formula	symmetry	system	method	remark	maximum zone-center phonon frequency (no LO-TO splitting) [cm⁻¹]
Al5P2As2Sb	I-4m2	-	PET-OMAD-S (machine-learned potential)	without LO-TO splitting	429
Ti2TaNbCu8	C2/m, monoclinic	-1% biaxial strain in the (010) plane	PET-OMAD-S (machine-learned potential)	without LO-TO splitting	303
HfTi2SiC4	P3m1, trigonal	-	BEEF-vdW	without LO-TO splitting	799
NaAgMgSiTe4	I-4, tetragonal	-	PET-OMat-S (machine-learned potential)	without LO-TO splitting	336
Ti2AgAl3	Cmmm, orthorhombic	+1.5% biaxial strain in the (010) plane	DFT-HSE06	without LO-TO splitting	321
GeSiO4	Cmmm, orthorhombic	-	DFT-r2SCAN	without LO-TO splitting	906
SrCa2Ga4	Immm	+1.2% biaxial strain in the (001) plane	DFT-r2SCAN	doubtful: the k-mesh, or the interpolation on it, may be too coarse; without LO-TO splitting	204
SrSnN2O8	C2/m, monoclinic	-	DFT-r2SCAN	without LO-TO splitting	1095
NaAgF2	P21/m, monoclinic	-1% uniaxial strain along [100]	DFT-PBEsol	without LO-TO splitting	311
MgZnNa2F6	Fm-3m, cubic	-	DFT-PBEsol	without LO-TO splitting	561
Al6Si5	R-3c, rhombohedral	-	MACE-MPA-0 (machine-learned potential)	without LO-TO splitting	370
Rb4KH5	R-3m, rhombohedral	on the lattice of Cs4KH5	DFT-r2SCAN	without LO-TO splitting	670
In3GaSe4	R3m	+3% biaxial strain in the (0001) plane	rVV10	without LO-TO splitting	228
Ba2Nb2O7	C2/m, monoclinic	-	PET-OMAD-S (machine-learned potential)	without LO-TO splitting	870
HfTi2Ga	P4/mmm, tetragonal	-	PET-MAD-S 1.6 (machine-learned potential)	without LO-TO splitting	259
TaNbFe	Imma, orthorhombic	-	DFT-PBEsol	without LO-TO splitting	348